First-principles data

orthorhombic K2BaHgSb2 [Pmc21, no. 26] by PBE0 => E_form -0.7 eV per atom
tetragonal PaHf [P4/mmm, no. 123] by DFT-r2SCAN => E_form 0.1 eV per atom
hexagonal V4Au5N3 [P-6m2, no. 187] by DFT-r2SCAN => E_form -0.6 eV per atom
Ni3WO6 [R3] by r2SCAN+U => E_form -1.6 eV per atom
pyrite-type manganese disulfide by DFT-r2SCAN => E_form -0.7 eV per atom [measured: formation enthalpy -223.8 kJ/mol (hauserite, 298.15 K)]
Ba3Th3Cu6Sb8 [R3] by r2SCAN+rVV10 => E_form -0.8 eV per atom
orthorhombic Ir3Sn2Sb [Cmcm, no. 63] by r2SCAN+rVV10 => E_form -0.3 eV per atom
cubic Li3GaH [Pm-3m, no. 221] by DFT-r2SCAN => E_form -0.2 eV per atom
MoN2 [P-6m2] by DFT-HSE06 => E_form -0.3 eV per atom
omeiite (OsAs2) [Pnnm] by DFT-r2SCAN => E_form -0.3 eV per atom
GaAl3N4 [R3m] by DFT-r2SCAN => E_form -1.4 eV per atom
YCBr [C2/m] by r2SCAN+D4 => E_form -1.3 eV per atom
monoclinic Zr2TiO6 [P21/c, no. 14] by DFT-r2SCAN => E_form -3.6 eV per atom
rhombohedral NaBiFeTaO6 [R3, no. 146] by r2SCAN+U => E_form -2.2 eV per atom
hexagonal CuTaSe2 [P63mc, no. 186] by DFT-r2SCAN => E_form -0.6 eV per atom
orthorhombic LiGaAlAsTe2 [Cmc21, no. 36] by r2SCAN+rVV10 => E_form -0.7 eV per atom
trigonal Mg2TiCl6 [P-31m, no. 162] by r2SCAN+U+rVV10 => E_form -2.1 eV per atom
triclinic Sn(NH3)ICl [P1, no. 1] by r2SCAN+rVV10 => E_form -0.6 eV per atom
Mg2PdH4 [C2/c] by DFT-r2SCAN => E_form -0.3 eV per atom
monoclinic Zr10Ir9AuGe2Sb8 [Cm, no. 8] by r2SCAN+rVV10 => E_form -1.0 eV per atom
trigonal Ba6Gd2Te3O18 [P-3, no. 147] by DFT-r2SCAN => E_form -2.6 eV per atom
orthorhombic LaO(O2) [Cmcm, no. 63] by r2SCAN+rVV10 => E_form -2.4 eV per atom
orthorhombic CaAgVO4 [Pnma, no. 62] by DFT-r2SCAN => E_form -2.4 eV per atom
orthorhombic Cs2LiTaO4 [Cmc21, no. 36] by DFT-r2SCAN => E_form -2.5 eV per atom
SrTa2O6 [P-31m] by HSEsol => E_form -3.2 eV per atom
CaMg5Ta2O2N6 [Cm], no spin by DFT-r2SCAN => E_form -1.7 eV per atom
hexagonal Ti5Sb3 [P63/mcm, no. 193] by DFT-r2SCAN => E_form -0.5 eV per atom
YAlGe [P63/mmc] by DFT-r2SCAN => E_form -0.7 eV per atom
monoclinic Sc3ZrN3 [Cm, no. 8] by DFT-r2SCAN => E_form -1.8 eV per atom
rhombohedral Cs3Mo2N5 [R-3c, no. 167] by DFT-HSE06 => E_form -0.4 eV per atom
monoclinic Bi2PTe3I2Br [Cm, no. 8] by rev-vdW-DF2 => E_form -0.3 eV per atom
trigonal Cu2MgTe2 [P-3m1, no. 164] by HSE06+D3 => E_form -0.4 eV per atom